(10-10) surface of AlN with one NH2 group bonded to each outermost aluminum and one hydrogen atom to each outermost nitrogen, band of the umbrella of CH3 bonded to Si (3 modes per cell) at the reacting site after the step N-H* + SiMe3(NMe2) → N-SiMe3* + HNMe2, 0.9 nm² cell; rev-vdW-DF2 (remark: not checked against measurements; the product may have lower forms); out-of-plane IR intensity per cell 15 km/mol
a-SiO2 terminated by OH at an areal density of 4.1 nm⁻², band of the bend of OH bonded to Si (mixed with the motion of the slab's own bonds; antisymmetric Si-O stretch of OH bonded to Si; the 2nd highest in wavenumber of 4 such; 2 modes per cell), 1.5 nm² cell; HSE06-D3(BJ) (remark: not checked against measurements; one small patch, and a learned potential made the glass); out-of-plane IR intensity per cell 6.0 km/mol
β-phase Si3N4 (0001) surface with areal densities of 6.0 NH2/nm² and 6.0 NH/nm², band of the scissor of NH2 bonded to Si (mixed with the antisymmetric deformation of CH3 bonded to N; one mode per cell) at the reacting site after the step N-H* + SiMe2(NMe2)2 → N-SiMe(NMe2)2* + CH4, 1.5 nm² cell; PBEsol (remark: not checked against measurements; the product may have lower forms; rough, from few k-points); sum of the two in-plane components of the infrared intensity per cell 16 km/mol
otherwise H-terminated Si(111), band of the antisymmetric P-H stretch of PH2 bonded to Si (one mode per cell) at the reacting site after the step PH3(g) → PH2* + H* (at two neighbouring top atoms (bare Si and bare Si)), 1.2 nm² cell; rev-vdW-DF2 (remark: not checked against measurements; the product may have lower forms); out-of-plane IR intensity per cell 0.0 km/mol